Formula; Case; Method; Remark; Quadrupole interaction constant C_Q of the ⁷¹Ga nucleus [MHz]
a-InGaZnO4 at a low density of 5.53 g/cm³; "Ga atom (bonded to 4 O; 3.79 Å from the defect) at interstitial H (charge -1; as H on metal; nearest metals Zn at 1.7 Å, In at 1.9 Å, Ga at 3.1 Å, Ga at 3.4 Å and Zn at 3.4 Å)"; LAK on r2SCAN geometries; "such values missed their lab check; a learned potential made the glass; usually not the lowest form at this charge"; -23.0